Simulation summary

We ran DFT-LDA on cubic Li2AgPd (Fm-3m) and found that its Poisson's ratio (Hill average) is 0.377.
We ran DFT (PBE) on B1 yttrium nitride and found that its Poisson's ratio (Hill average) is 0.197, its longitudinal speed of sound in a polycrystal is 7.436 km/s, its transverse speed of sound in a polycrystal is 4.568 km/s and its elastic Debye temperature is 612.0 K.